Computed values

compound, symmetry, system, functional, remark, frequency at which the cumulative κ_L reaches 50% of its total [THz], phonon mean free path ℓ at which the normalised accumulated κ is 50% [nm]
3C-SiC, "F-43m, no. 216", "Ti atom occupying a C lattice site, RTA, T = 300 K, q = +1, S = 1/2, Ti displaced into an interstitial-vacancy-like configuration, defect density 1e20 cm⁻³, without electron-phonon scattering", PBEsol (partly with r2SCAN force constants) + T-matrix and Boltzmann transport, "the same calculation in r2SCAN missed its lab check on dopants that give free carriers; the defect's scattering is probably a little low; leaves out scattering by the defect's spin or reorientation; may not be converged in the phonon mesh; from a small supercell, whose images affect the defect strongly; sensitive to a small gap between the defect's levels", 1.8, 2800
zinc-blende GeSi, -, "Co atom occupying a Si lattice site, ordered supercell, q = 0, 1 unpaired e⁻, 1×10²⁰ defects/cm³, 300 K, RTA solution of the BTE", r2SCAN + T-matrix and Boltzmann transport, "this method missed its lab check; leaves out scattering by the defect's spin or reorientation; rough, as its electronic state depends on the k-points; the real, disordered material conducts heat much less well", 2.2, 100
diamond cubic Si, -, "Br substitutional, defect charge +2, spin moment 1 μ_B, 1×10²⁰ defects per cm³, 300 K, BTE-RTA, phonon-electron scattering not included", HSE06 (partly with r2SCAN force constants) + T-matrix and Boltzmann transport, "the same calculation in r2SCAN missed its lab check on dopants that give free carriers; leaves out scattering by the defect's spin or reorientation; from a small supercell, whose images affect the defect strongly; rough, as an atom is too loosely held to be harmonic", 1.3, 440
diamond-cubic Ge, -, "Co substitutional, uncharged, spin moment 1 μ_B per defect, 1e20 defects per cm³, 300 K, single-mode relaxation time approximation", r2SCAN + T-matrix and Boltzmann transport, this method missed its lab check; leaves out scattering by the defect's spin or reorientation, 1.1, 380
beta-Ga2O3, C2/m, "Ba on Ga's site, tetrahedral Ga site, charge -1, no free-carrier scattering, 1e20 defects/cm³, 300 K, relaxation-time approximation", r2SCAN + T-matrix and Boltzmann transport, this method missed its lab check on dopants that give free carriers; the defect's scattering is probably a little low, 2.3, 34
wurtzite ZnO, -, "Ru atom occupying a Zn lattice site, defect charge +2, conc. 1E20 cm-3, temp. 300 K, relaxation-time approx., w/o free-carrier scattering", r2SCAN + T-matrix and Boltzmann transport, this method missed its lab check on dopants that give free carriers; the defect's scattering is probably a little low, 2.3, 55
wurtzite GaN, "P6_3mc, no. 186", "Co atom occupying a Ga lattice site, defect charge +2, conc. 1E20 cm-3, temp. 300 K, relaxation-time approx., w/o free-carrier scattering", HSE06 (partly with r2SCAN force constants) + T-matrix and Boltzmann transport, "the same calculation in r2SCAN missed its lab check on dopants that give free carriers; the defect's scattering is probably a little low; the change in the bonds probably reaches beyond the atoms calculated; from a small supercell, whose images affect the defect strongly", 2.3, 930
BN, F-43m, "interstitial Al, charge +1, no free-carrier scattering, 1e20 defects/cm³, 300 K, relaxation-time approximation", HSE06 (partly with r2SCAN force constants) + T-matrix and Boltzmann transport, "the same calculation in r2SCAN missed its lab check on dopants that give free carriers; the defect's scattering is probably a little low; from a small supercell, whose images affect the defect strongly", 8.0, 82